DFT results

compound & symmetry & case & functional & result \\
\hline
SnCuZr (0 1 0) & Pnma, no. 62 & film thickness 4.3 Å & r²SCAN & ⟨d_NN⟩ 2.684 Å; height difference between the highest and lowest nuclei in the film 2.866 Å; shortest nearest-neighbor distance 2.663 Å \\
TiCr2Ag2Se6 (10-11) & P-31m, no. 162 & film thickness 8.3 Å & GGA-PBEsol & ⟨d_NN⟩ 2.422 Å; height difference between the highest and lowest nuclei in the film 9.040 Å; shortest nearest-neighbor distance 2.322 Å \\
NiCuSrP2 (1 0 0) & I-4m2, no. 119 & film thickness 12.0 Å & r²SCAN & ⟨d_NN⟩ 2.435 Å; height difference between the highest and lowest nuclei in the film 10.29 Å; shortest nearest-neighbor distance 2.204 Å \\
YCuSi & P63/mmc & (11-20) surface, 8.2 Å film & r²SCAN & ⟨d_NN⟩ 2.514 Å; height difference between the highest and lowest nuclei in the film 6.126 Å; shortest nearest-neighbor distance 2.321 Å \\
GaCoSc2 & - & thin (110)-oriented layer, about 9 Å thick, with ruthenium in place of the outermost gallium & GGA-PBEsol & ⟨d_NN⟩ 2.591 Å; vertical height h between the lowest and highest atoms 6.917 Å; nearest-neighbour distance from a substitution site to the rest of the slab 2.565 Å \\
Cu4Sc3Si2 (10-10) & P-62m, no. 189 & film thickness 5.5 Å & r²SCAN & ⟨d_NN⟩ 2.514 Å; height difference between the highest and lowest nuclei in the film 4.446 Å; shortest nearest-neighbor distance 2.445 Å \\
trigonal InNa3Cl6 (0001) & - & film thickness 12.4 Å & HSE & ⟨d_NN⟩ 2.608 Å; height difference between the highest and lowest nuclei in the film 9.368 Å; shortest nearest-neighbor distance 2.457 Å \\
CaScPt2Al & I-4m2 & (100) surface, 6.2 Å film & r²SCAN & ⟨d_NN⟩ 2.631 Å; height difference between the highest and lowest nuclei in the film 4.316 Å; shortest nearest-neighbor distance 2.477 Å \\